DFT results

Crystal; System; Theory; Remark; Share of the named motion in the band [%]
Q³ α-cristobalite SiO2(101) surface (4.9 SiOH nm⁻²); "band of the skeletal bend at CH bonded to two C and Hf (the lower in wavenumber of 2 such; 2 modes per cell) at the reacting site after the step O-Hf(C5H5)(NMe2)(OH)* + H2O → O-Hf(C5H5)(OH)2* + HNMe2 (earlier: HfCp(NMe2)3 binds at O-H and loses NMe2 as HNMe2, then H2O replaces the grafted group's NMe2 with OH, releasing HNMe2), 1.6 nm² supercell"; r2SCAN+rVV10; the product may have lower forms; 78